Simulation summary

When the (10-10) face of hexagonal lead selenide PbSe (space group P6_3/mmc) (d_slab = 3.6 Å) is calculated with DFT-HSE06 (remark: doubtful: it includes the strain energy of another functional's geometry), the surface formation energy is 0.44 J/m^2.
We ran optPBE-vdW on the (10-11) face of rhombohedral Nb3W2Mo2 intermetallic (space group R-3m) (d_slab = 7.7 Å) (remark: doubtful: it includes the strain energy of another functional's geometry) and found that its surface formation energy is 3.25 J/m^2.
When the (100) surface of USbS (space group P4/nmm) (6.0 Å film) is calculated with DFT-PBEsol, the surface formation energy is 0.91 J/m^2.
We ran DFT-PBEsol on the (11-20) face of hexagonal TaSn2 intermetallic (space group P6_222) (d_slab = 3.6 Å) and found that its surface formation energy is 1.18 J/m^2.
We ran Stillinger-Weber (force field) on the (010) face of monoclinic cadmium mercury zinc sulfide Cd2Hg2ZnS5 (space group Cm) (d_slab = 8.1 Å) and found that its surface formation energy is 0.85 J/m^2.
We ran PET-OMAD-S (machine-learned potential) on the (010) surface of WAlO4 (space group P21/c) (9.0 Å film) and found that its surface formation energy is 1.21 J/m^2.
When the (010) face of orthorhombic barium oxide BaO3 (space group Aea2) (d_slab = 14.3 Å) is calculated with DFT (LDA) (remark: doubtful: it includes the strain energy of another functional's geometry), the surface formation energy is 0.49 J/m^2.
We ran DFT (LDA) on the (110) face of tetragonal ScV2 intermetallic (space group I4/mmm) (d_slab = 4.5 Å) (remark: doubtful: it includes the strain energy of another functional's geometry) and found that its surface formation energy is 2.00 J/m^2.
We ran DFT-PBEsol on the (100) face of orthorhombic barium vanadium nitride BaVN3 (space group Cmcm) (d_slab = 6.4 Å) (remark: doubtful: the cells may differ in a second way, such as a distortion that only some of them made, so their differences needn't come from the stated change) and found that its surface formation energy is 1.38 J/m^2.
We ran DFT-PBEsol on the (110) face of orthorhombic MnFe2Ni3 intermetallic (space group Amm2) (d_slab = 7.4 Å) and found that its surface formation energy is 2.71 J/m^2.
When the (010) surface of TiSiO4 (space group Cmmm) (12.6 Å film) is calculated with DFT-PBEsol, the surface formation energy is 1.06 J/m^2.
When the (11-20) surface of CaCuAs (space group P-6m2) (8.1 Å film) is calculated with r2SCAN+rVV10 (remark: doubtful: it includes the strain energy of another functional's geometry), the surface formation energy is 1.21 J/m^2.
When the (0001) face of trigonal Sr2PtSn6 intermetallic (space group P-3m1) (d_slab = 12.0 Å) is calculated with DFT-HSE06 (remark: doubtful: it includes the strain energy of another functional's geometry), the surface formation energy is 0.69 J/m^2.
When the (010) surface of TiW2AgAl5 (space group Fmm2) (13.5 Å film) is calculated with WC (remark: doubtful: it includes the strain energy of another functional's geometry), the surface formation energy is 1.88 J/m^2.
We ran DFT-HSE06 on the (010) surface of Co3Si (space group Cmcm) (11.0 Å film) (remark: doubtful: it includes the strain energy of another functional's geometry) and found that its surface formation energy is 0.85 J/m^2.
We ran DFT-HSE06 on the (010) face of monoclinic Cu2SiTe3 (space group Cc) (d_slab = 6.2 Å) (remark: doubtful: it includes the strain energy of another functional's geometry) and found that its surface formation energy is 0.35 J/m^2.
When the (11-20) face of hexagonal CoNiCu2 intermetallic (space group P-6m2) (d_slab = 4.9 Å) is calculated with EAM (force field), the surface formation energy is 1.90 J/m^2.
When the (11-20) face of trigonal lanthanum zirconium palladium antimonide LaZrPd2Sb2 (space group P-3m1) (d_slab = 9.1 Å) is calculated with PET-OMat-S (machine-learned potential), the surface formation energy is 0.96 J/m^2.
We ran DFT-r2SCAN on the (110) face of monoclinic La2Ni intermetallic (space group C2/m) (d_slab = 3.5 Å) and found that its surface formation energy is 0.91 J/m^2.
We ran LDA+SOC on the (001) face of tetragonal Pt2Cu intermetallic (space group I4/mmm) (d_slab = 11.2 Å) and found that its surface formation energy is 2.44 J/m^2.
We ran r2SCAN+rVV10 on the (100) face of monoclinic Y2ZnSn intermetallic (space group P2_1/m) (d_slab = 11.2 Å) and found that its surface formation energy is 1.39 J/m^2.
We ran DFT-PBEsol on the (100) face of tetragonal Ti2PtNi2 intermetallic (space group P4/mbm) (d_slab = 10.1 Å) and found that its surface formation energy is 2.54 J/m^2.
When the (10-10) face of hexagonal YbAuIn intermetallic (space group P-62m) (d_slab = 13.5 Å) is calculated with DFT-r2SCAN, the surface formation energy is 1.07 J/m^2.
When the (101) face of tetragonal BaMg2Bi2 intermetallic (space group I4/mmm) (d_slab = 17.6 Å) is calculated with DFT-HSE06, the surface formation energy is 0.48 J/m^2.
We ran HISS on the (100) surface of CsAuSe3 (space group C2/c) (9.1 Å film) (remark: doubtful: it includes the strain energy of another functional's geometry) and found that its surface formation energy is 0.13 J/m^2.
We ran r2SCAN+SOC on the (110) surface of MgTaPt2 (space group P4/mmm) (12.1 Å film) (remark: doubtful: it includes the strain energy of another functional's geometry) and found that its surface formation energy is 2.06 J/m^2.
When the (100) face of tetragonal silver bismuth fluoride AgBiF4 (space group I4_1md) (d_slab = 11.5 Å) is calculated with DFT-HSE06 (remark: doubtful: it includes the strain energy of another functional's geometry), the surface formation energy is 0.20 J/m^2.
When the (10-10) face of rhombohedral TaW6 intermetallic (space group R-3) (d_slab = 10.3 Å) is calculated with BEEF-vdW (remark: doubtful: it includes the strain energy of another functional's geometry), the surface formation energy is 3.60 J/m^2.
We ran SG4 on the (11-20) surface of Nb4NiInC2 (space group P-6m2) (4.7 Å film) (remark: doubtful: it includes the strain energy of another functional's geometry) and found that its surface formation energy is 2.63 J/m^2.
We ran DFT (LDA) on the (11-20) face of hexagonal rubidium zinc phosphide RbZnP (space group P6_3/mmc) (d_slab = 8.1 Å) (remark: doubtful: it includes the strain energy of another functional's geometry) and found that its surface formation energy is 0.62 J/m^2.
When the (11-20) face of trigonal IrCo4Ag3 intermetallic (space group P3m1) (d_slab = 4.0 Å) is calculated with SevenNet-l3i5 (machine-learned potential), the surface formation energy is 1.66 J/m^2.
When the (11-20) face of rhombohedral Ge5S2Se2Te (space group R3m) (d_slab = 5.9 Å) is calculated with DFT (LDA) (remark: doubtful: it includes the strain energy of another functional's geometry), the surface formation energy is 0.50 J/m^2.